First-principles data

GaCuGeS4 [I-4]
functional: r2SCAN meta-GGA
atomic volume: 20.1 Å3/atom

tetragonal TlSe
functional: r2SCAN+rVV10
density: 8.32 g/cm³
energy above the convex hull of competing phases: -26 meV atom⁻¹
cohesive energy Ec: 2.90 eV atom⁻¹
expt.: density 8.15 g/cm³ (tetragonal)

TaNaCs2S4 [P21/m]
functional: HSE06 hybrid DFT
calculated minimum direct band gap: 3.84 eV

PdTl2F4 [P4/mmm]
functional: r2SCAN+rVV10
ΔHf: -1.71 eV atom⁻¹

PbRbBr3 [Pnma]
functional: r2SCAN+rVV10
atomic volume: 36.7 Å3/atom

RuBeSi [I4mm]
functional: DFT (PBE)
magnetic moment: 0.00 μB per atom

Be3CaKF9 [P-6c2]
functional: r2SCAN0
atomic volume: 14.0 Å3/atom

Be3Fe2Hf [P6/mmm]
functional: r2SCAN meta-GGA
maximum on-site magnetic moment: 2.22 μ_B
saturation magnetization: 0.00 T
absolute spin polarisation at the Fermi level: 0.0 %
energetic preference for ferromagnetism over the lowest-lying alternative ordering: -30 meV per magnetic atom